Rb$_2$CdGeTe$_4$ (I-42m) was studied in r²SCAN, where its shear modulus (Hill average) equals 9.63 GPa, its Young's modulus (Hill average) equals 24.50 GPa, its elastic constant C11 equals 29.66 GPa, its elastic constant C12 equals 10.97 GPa and its elastic constant C13 equals 8.07 GPa.
Cu$_2$Co$_7$Ni (P3m1) (at p = 20 GPa) was studied in GGA-PBEsol, where its density of states within about 0.2 eV of the Fermi level equals 0.799 states/eV per atom, its spin polarisation near the Fermi level equals -58.69 % and its largest spin moment on one atom equals 1.566 μB.